First-principles data

When the etch step (*O)3SiF + HF(g) → (*O)2SiF2 + *OH (HF breaking the Si-O back bond) on amorphous SiO2 surface with an OH density of 4.1 nm⁻² (initial first coordination shell of one Si: F at 1.59 Å and O at 1.60, 1.63, 1.63 Å, in-plane cell area 1.45 nm²) is calculated with r²SCAN+rVV10 (remark: one patch of a glass that a learned potential made; one site of one small amorphous model; the reference surface relaxed to a lower form; the surface is metastable, as it has a lower form), the length of the new Si-F bond in the product is 1.58 Å and the length of the new O-H bond in the product is 0.96 Å.

We ran r²SCAN+rVV10 on the etch step (*Ge)2(*GeF)SiF + HF(g) → (*Ge)2SiF2 + *GeHF (HF breaking the Si-Ge dimer bond; Ge in place of three of the site's Si neighbours) on Si(100)-(2×1), with one F on each dimer atom (1.18 nm² cell) and found that its length of the new Si-F bond in the product is 1.60 Å and its length of the new Ge-H bond in the product is 1.52 Å.